DFT results

Task: estimate the scalar-relativistic r2SCAN result for a pair of neutral Be and Pt atoms in vacuum (lowest electronic state found, head-on collision, by centre-of-mass energy) (remark: not checked against measurements).
Answer: distance of closest approach (at 300 eV) 0.588 Å, distance of closest approach (at 1000 eV) 0.3936 Å and distance of closest approach (at 3000 eV) 0.2522 Å

Task: estimate the rev-vdW-DF2 result for XeF2 adsorbate on the clean (111) surface of copper (coverage 1.14 per nm², reacted: split into Xe (unbound) and 2 × F (on Cu), 2 Xe-F bonds opened).
Answer: shortest bond from adsorbate F to surface Cu 2.08 Å

Q: What does transition-state theory on r2SCAN+rVV10 (no better than guessing on published processes) give for the initial uptake of methoxo(methyl)bis(methylcyclopentadienyl)hafnium after the inhibitor (dimethylamino)trimethylsilane (100 Pa; a layer with a one-molecule gap in each cell wherever it stays) on bare Cu(111) as against amorphous SiO2 with 4.1 × 10¹⁴ OH/cm² (precursor at 10 Pa) (remark: this method missed its lab check on sticking probabilities; first steps on ideal surfaces, not a film's selectivity; one patch of a glass that a learned potential made; the limits are for a further step that takes 1 s or no time; the reference surface relaxed to a lower form; the slab has a lower form; this approach missed its lab check on selectivity; uptake on Cu(111) may be too high; uptake on SiO2 may be too high)?
A: The lower limit of log10 of the uptake rate on Cu(111) over that on SiO2 (150 °C) is 2.5, the lower limit of log10 of the uptake rate on Cu(111) over that on SiO2 (250 °C) is 1.1, the upper limit of log10 of the uptake rate on Cu(111) over that on SiO2 (150 °C) is 7.7 and the upper limit of log10 of the uptake rate on Cu(111) over that on SiO2 (250 °C) is 6.1.

Q: What does ωB97X-D3(BJ) give for the protonolysis reaction TaBr5(g) + HCOOH(g) → Ta(HCOO)Br4(g) + HBr(g)?
A: The Ta-O distance (new bond in the first product) is 2.17 Å, the Ta-O Mayer bond order (new bond in the first product) is 1.16, the Hirshfeld charge on the Ta in the first product is 0.55 e, the H-Br distance (new bond in the second product) is 1.42 Å and the H-Br Mayer bond order (new bond in the second product) is 0.99.

Task: estimate the r2SCAN on HSE06 geometries result for B on Si's site next to N on O's site in α-quartz SiO2 in P3221 (charge +1, spin 1/2, about C1 symmetry, nucleus: O with 1 B at 1.33 Å and 1 Si at 1.64 Å, 2.44 Å from the atom with the most spin).
Answer: quadrupole coupling eQVzz/h of ¹⁷O -5.44 MHz and net spin on the atom (in its Voronoi cell) 0.027 electrons

Task: estimate the DFT-r2SCAN result for migration of the Na interstitial in AlTiN2 in I41/amd (an ordered alloy) (remark: not checked against measurements; a lower, disordered structure isn't counted).
Answer: migration barrier (along [001]) 1.26 eV, migration barrier (in all three dimensions) 1.39 eV, solution energy at the highest saddle (against bulk Na) 10.57 eV, energy of the true interstitial above the lowest form, where it takes a host atom's site 1.10 eV and migration barrier as a true interstitial, never resting on a host atom's site 0.16 eV

Q: What does DD-PBE0 on HSE06 geometries give for a Cr-on-Hf substitution (Cr_Hf) in monoclinic hafnium(IV) oxide (charge +1, spin 1/2, about C1 symmetry, nucleus: O with 1 Cr at 2.07 Å and 3 Hf at 2.17 to 2.29 Å, 2.07 Å from the atom with the most spin)?
A: The isotropic ¹⁷O hyperfine coupling a is 0.77 MHz, the axial ¹⁷O hyperfine coupling b (A∥ = a + 2b) is 3.69 MHz, the quadrupole coupling eQVzz/h of ¹⁷O is -2.82 MHz and the net spin on the atom (in its Voronoi cell) is -0.003 electrons.

Task: estimate the DFT-r2SCAN result for an O atom (bonded to 2 Ga and 1 Zn; 3.48 Å from the defect) at interstitial H (charge -1; as a hydroxyl; nearest metals Zn at 2.3 Å, In at 2.6 Å, In at 2.7 Å, In at 2.8 Å and Ga at 2.9 Å) in amorphous InGaZnO4 of low density (4.75 g/cm³) (remark: such values missed their lab check; a learned potential made the glass; metals trap two of the electrons, and in HSE06 such forms are almost never as stable as charge +1; includes a lasting rearrangement of the glass; the sign means little, as η is near 1).
Answer: quadrupole coupling C_Q of ¹⁷O -5.15 MHz and field-gradient asymmetry η 0.92

Q: What does RPBE//rev-vdW-DF2 give for CFO/Mo(110) (remark: the same calculation in rev-vdW-DF2 missed its lab check)?
A: The formation energy (against H2O(g), CH4(g), HF(g) and H2(g)) is 1.68 eV.

Task: estimate the ωB97M-V//ωB97X-D3(BJ) result for removal of one neutral chlorine atom from Cl2O⁺ in vacuum to leave ClO⁺ (remark: not checked against measurements).
Answer: dissociation energy at 0 K 1.52 eV

Q: What does HSE06 on r2SCAN geometries give for an O atom (neighbours Ga at 1.89 Å (which has 5 O), In at 2.15 Å (4 O), In at 2.22 Å (6 O); 3.09 Å from the defect) at an O vacancy (charge +1; the missing O was bonded to 1 In, 1 Ga and 1 Zn; nearest metals Ga at 1.7 Å, In at 2.0 Å, Zn at 2.3 Å, In at 3.2 Å and Zn at 3.4 Å) in amorphous 4:2:3 indium-gallium-zinc oxide (remark: not checked against measurements; a learned potential made the glass; this form is never the stable one in HSE06)?
A: The isotropic ¹⁷O hyperfine coupling is -48.2 MHz, the principal ¹⁷O hyperfine value (smallest in size) is -31.4 MHz, the principal ¹⁷O hyperfine value (middle in size) is -31.5 MHz and the principal ¹⁷O hyperfine value (largest in size) is -81.5 MHz.

Task: estimate the DFT-PBEsol result for RP-structured Ba2HfO4 ((001) film at +2% biaxial strain, space group P42/ncm) (remark: not checked against measurements; functionals give different space groups).
Answer: lowest zone-center optical phonon (28-atom cell, no LO-TO splitting) 40 cm-1 and highest zone-center optical phonon (28-atom cell, no LO-TO splitting) 734 cm-1

Task: estimate the DFT-PBEsol result for TiO2 anatase ((001) film at -2% biaxial strain, space group I41/amd, the ideal anatase cell's axes a ≤ b) (remark: not checked against measurements).
Answer: lattice constant a 3.694 Å, lattice constant b 3.694 Å, lattice constant c 9.869 Å and volume per formula unit 33.68 Å³

Task: estimate the optB88-vdW//r2SCAN+rVV10 result for (diisopropylamino)silane adsorbed on a full inhibitor layer of butanethiol (bound by BuSH → C4H9S* + ½ H2; 5.7 per nm²) on bare Ru(0001) surface (1.57 nm² cell) (remark: not checked against measurements).
Answer: molecular adsorption energy (negative if bound) -0.52 eV

Q: What does ωB97M-V/C-PCM//B3LYP-D4 give for the wet-etch step in which aqueous OH⁻ breaks the Si-O bond of the SiO2 cluster model Si(OH)3-OSi(OH)3 (4 further explicit waters, etchant at 1 mol/L, associative path) (remark: this method missed its lab check)?
A: The Gibbs energy barrier at 25 °C (largest rise from the reactants or any minimum reached first) is 62.7 kJ/mol and the log10 of the Eyring rate per bond in s⁻¹ (25 °C, 1 mol/L of etchant) is 1.8.

Q: What does CCSD(T)//ωB97X-D3(BJ) give for the gas-phase dissociation Te(NMe2)2 → Te(NMe2) + NMe2 (remark: not checked against measurements)?
A: The bond dissociation energy at 0 K is 1.85 eV.

Q: What does DFT-HSE06 give for a Ti-on-Hf substitution (Ti_Hf) in ordered Hf0.5Zr0.5O2 in Pc (polar orthorhombic phase, Hf and Zr in alternate (001) planes, charge +1, spin 1/2, about C1 symmetry, nucleus: Zr with 7 O at 2.03 to 2.29 Å, 2.29 Å from the atom with the most spin) (remark: a lower, rearranged state exists)?
A: The net spin on the atom (in its Voronoi cell) is -0.005 electrons, the net s spin on the atom (in its PAW sphere) is -0.001 electrons and the net d spin on the atom (in its PAW sphere) is -0.004 electrons.

Task: estimate the ωB97M-V//PBE0-D3(BJ) result for the gas-phase reaction GeCl3(NHMe) → GeHCl3 + HN=CH2 (remark: not checked against measurements).
Answer: activation enthalpy at 298 K (one step) 318.4 kJ/mol, Gibbs energy of activation at 298 K and 1 bar (one step) 322 kJ/mol, Gibbs energy of activation at 500 K and 1 bar (one step) 324 kJ/mol and Gibbs energy of activation at 700 K and 1 bar (one step) 327 kJ/mol

Task: estimate the harmonic transition-state theory on r2SCAN+rVV10//rev-vdW-DF2 result for the reaction N2H4* + CH3O* → CH3OH* + NH2NH* on N-terminated ε-TaN(10-11) (remark: the same calculation in rev-vdW-DF2 missed its lab check on barriers).
Answer: log10 of the forward rate constant in s⁻¹ (200 °C, per site at unit coverages) 1.8, log10 of the forward rate constant in s⁻¹ (300 °C, per site at unit coverages) 3.8, log10 of the forward rate constant in s⁻¹ (400 °C, per site at unit coverages) 5.1 and log10 of the backward rate constant in s⁻¹ (300 °C, per site at unit coverages) 6.2

Task: estimate the PBEsol + dilute-defect thermodynamics with r2SCAN vibrations result for Al vacancy in Os2Al3 in I4/mmm (site of multiplicity 4 and symmetry 4mm) (remark: the same calculation in r2SCAN missed its lab check on diffusion in compounds; uses lower magnetic states in which it wasn't relaxed).
Answer: log10 of the equilibrium concentration per lattice site at 400 °C (stoichiometric crystal) -17.0, log10 of the equilibrium concentration per lattice site at 400 °C (0.2 at.% excess Al) -20.3 and log10 of the equilibrium concentration per lattice site at 400 °C (0.2 at.% excess Os) -13.7

Task: estimate the r2SCAN + Boltzmann transport with a constant mean free path result for breithauptite (nickel monoantimonide) (r2SCAN structure) (remark: not checked against measurements).
Answer: transverse orbital magnetoresistance Δρ/ρ (averaged over three axes, with field times mean free path at 100 T nm) 0.72 %, transverse orbital magnetoresistance Δρ/ρ (averaged over three axes, with field times mean free path at 1000 T nm) 25 %, longitudinal orbital magnetoresistance Δρ/ρ (averaged over three axes, with field times mean free path at 100 T nm) 0.46 % and longitudinal orbital magnetoresistance Δρ/ρ (averaged over three axes, with field times mean free path at 1000 T nm) 9.9 %

Q: What does r2SCAN ΔSCF on r2SCAN+rVV10 geometries give for an O atom (in C13H17HfO; bonded to C and Hf; accepting an H bond from O) of the adsorbed product of the step O-H* + Hf(MeCp)2Me(OMe) → O-Hf(MeCp)2(OMe)* + CH4 on hydroxylated α-Al2O3(0001), with 15.3 bridging OH per nm² (coverage 0.73 per nm²) (remark: its lab check passed, but had no case like this; the product may have lower forms)?
A: The core-level O 1s binding energy (from the vacuum level of the adsorbate-free surface, calibrated to one measured line) is 535.32 eV, the core-level O 1s binding-energy shift (relative to the substrate's own line) is 1.08 eV, the initial-state part of the O 1s shift (relative to the substrate's own line) is 1.11 eV and the final-state (screening) part of the O 1s shift (relative to the substrate's own line) is -0.03 eV.

Q: What does DFT-r2SCAN give for a Ga atom (bonded to 5 O; 3.97 Å from the defect) at an O vacancy holding one H (charge -1; as H on metal; the missing O was bonded to 4 Ga; nearest metals Ga at 1.7 Å, Ga at 2.0 Å, Ga at 2.2 Å, Ga at 2.2 Å and Ga at 3.3 Å) in amorphous In-Ga-O with In:Ga = 1:2 (remark: such values missed their lab check; a learned potential made the glass; it may ionize in a larger cell; metals trap two of the electrons, and in HSE06 such forms are almost never as stable as charge +1)?
A: The quadrupole coupling C_Q of ⁷¹Ga is -26.9 MHz and the field-gradient asymmetry η is 0.71.

Q: What does DFT-HSE06 give for the S adatom defect in free-standing monolayer MoTe2 (2H phase) (remark: a charge is only barely stable)?
A: The most stable charge with Fermi level in mid gap is 0.00 e, the highest stable charge is 0.00 e and the lowest stable charge is -1 e.

Q: What does r2SCAN+rVV10 give for the reaction Si-C + HF → Si-F + H-C of one molecule with one Si-C bond in bridged organosilica glass (SiCOH) with 25% CH2 and 75% O bridges (simulated as Si32C16O48H32) (at one 1.85 Å bond picked for a low transition state, with the attacked Si bonded to 2 O and 2 C, and the leaving C to 2 H and 2 Si at angles of 107°, 108° and 120° to the bond, at the transition state) (remark: the glass is a bond-switching model)?
A: The Bader charge of the attacked Si is 3.05 e, the Bader charge of the leaving C is -1.31 e, the Bader charge of the molecule's F is -0.81 e and the Bader charge of the transferred H is 0.42 e.

Task: estimate the B3LYP-D4/C-PCM with no outer waters result for aqueous [SbCl2(OH)4]⁻ (octahedral, singlet).
Answer: highest harmonic wavenumber 3775 cm-1

Q: What does r2SCAN+rVV10//rev-vdW-DF2 give for the reaction Ti(N(CH3)2)(Cp)* → Ti(N(CH3)2)* + (Cp)* on Si-terminated TiSi(210) (axes b < c < a) (remark: the same calculation in rev-vdW-DF2 missed its lab check)?
A: The activation barrier from the adsorbed reactant is 2.27 eV.

Task: estimate the r2SCAN-D4//ωB97X-D3(BJ) result for the gas-phase dissociative ionization e⁻ + ReO3(OMe) → ReO2(OMe) + O⁺ + 2 e⁻ (remark: not checked against measurements).
Answer: thermochemical threshold energy at 0 K 20.03 eV

Q: What does a mean-field microkinetic model on optB88-vdW//rev-vdW-DF2 (worse than guessing on published processes) give for the RhCp(CO)2/SiH3CH3 thermal ALD process for RhSi on Si-terminated RhSi(011) (MnP type, b < a < c setting) (doses: 10 Pa for 2 s then 100 Pa for 10 s, with 5 s purges) (remark: this model missed its lab check; the model has no sink for the precursor's carbon, so any that stays limits growth; self-limited growth, with solid C favoured)?
A: The net Rh growth per cycle (300 °C) is 1.7 atoms/nm² and the net Si growth per cycle (300 °C) is 2.2 atoms/nm².

Task: estimate the DFT-r2SCAN result for an O atom (bonded to 3 In and 1 Zn; 2.98 Å from the defect) at an O vacancy holding one H (charge +1; as H on metal; the missing O was bonded to 2 In, 1 Ga and 1 Zn; nearest metals In at 2.0 Å, In at 2.2 Å, Zn at 2.5 Å, Ga at 2.8 Å and Zn at 3.6 Å) in amorphous 5:1:3 indium-gallium-zinc oxide (remark: not checked against measurements; a learned potential made the glass; the structure isn't a minimum in HSE06; without the cell's charged background, about 0.2 eV higher per unit of positive charge; with the core hole its sign may differ).
Answer: initial-state O 1s binding-energy shift (relative to its element's mean in the defect-free film) 0.08 eV and initial-state O 1s binding-energy shift (relative to the same atom without the defect) -0.01 eV

Task: estimate the PBE0-D3(BJ)//ωB97X-D3(BJ) result for the gas-phase dissociative electron attachment e⁻ + FeOCl2 → FeOCl + Cl⁻ (remark: not checked against measurements; the double hybrid and the other functionals disagree; a ground state's spin is unsure).
Answer: thermochemical threshold energy at 0 K -1.20 eV

Q: What does r2SCAN-D4//PBE0-D3(BJ) give for the gas-phase reaction ZrCl4(NHMe2) → ZrCl4 + HNMe2 (remark: not checked against measurements)?
A: The bond dissociation enthalpy at 298 K is 99.5 kJ/mol.